Simulation summary

Compound	Symmetry	System	Theory	Remark	Result
CaMn2I6	P-31m	S substituting for I, 1 in 18	rVV10	-	total magnetic moment per cell 29 μ_B; largest local magnetic moment (spin contribution) 4.517 μ_B
HfIn2Pd	P4/mmm, #123	-	mBEEF	-	density of states within about 0.4 eV of the Fermi energy 0.398 states/eV per atom
ordered Cs2S0.5Se0.5	R-3m, #166	S-site P, 1 in 4	r2SCAN	-	cell parameter a 5.918 Å; cell length c 28.70 Å; ⟨dNN⟩ (dopant site, 8-fold coordination) 3.648 Å; relative change in volume per atom 1.375 %
As2Au3KNa2	R-3m, #166	neutral As vacancy defect, 32-atom cell, from the pure elements	LDA	doubtful: it includes the strain energy of another functional's geometry	defect formation enthalpy ΔHf 2.03 eV
MgAl2O4 (magnesium aluminum oxide)	Cmcm, #63	Al-site Hg, 1 in 12	r2SCAN+D3(BJ)-ATM	-	total magnetic moment per cell 1 μ_B; largest local magnetic moment (spin contribution) 0.240 μ_B
InAl5N5As	P3m1	neutral N vacancy (site 2 of 5), 36-atom cell, from the pure elements	r2SCAN	-	defect formation enthalpy ΔHf 6.28 eV
CoFeGaZr	F-43m, #216	-	PBEsol	-	density of states within about 0.4 eV of the Fermi energy 0.535 states/eV per atom
Ge6STe5	P1, #1	-	PBEsol	-	cell parameter a 4.104 Å; b lattice parameter 7.343 Å; cell length c 10.84 Å
Ti2Co2Cu	P4/mbm	(101) surface, 10.5 Å film	r2SCAN	-	mean nearest-neighbour distance 2.366 Å; extent of the slab's atomic coordinates along the surface normal 9.840 Å; shortest interatomic distance d_min 2.197 Å
AgGaMg2Se4	I-42m, #121	-	r2SCAN+rVV10	doubtful	orientationally averaged effective hole mass (harmonic average) 0.570 m0
LiYB4H16	P-42m	neutral B vacancy, 44-atom cell	r2SCAN+D3(BJ)	-	total magnetic moment per cell 1 μ_B; largest local magnetic moment (spin contribution) 0.366 μ_B
In2Pd9Ta	I4/mmm, #139	-	r2SCAN	-	atomic volume 15.7 Å3/atom
Cu2HgS4Sb	Fmm2, #42	-	TM	-	density of states within about 0.4 eV of the Fermi energy 0.321 states/eV per atom
Sc5Ag4Zn	P4/mmm	(101) surface, 9.9 Å film	r2SCAN+D3(BJ)-ATM	-	workfunction 3.54 eV
Ga2YZn6	P4/mmm, #123	neutral Y vacancy defect, 36-atom cell, from the pure elements	HSE06	doubtful: it includes the strain energy of another functional's geometry	defect formation enthalpy ΔHf 3.39 eV
Ag2AlInPd2Zr2	P-4m2, #115	neutral In vacancy defect, 32-atom cell	r2SCAN	-	maximum atomic displacement in the host lattice 0.137 Å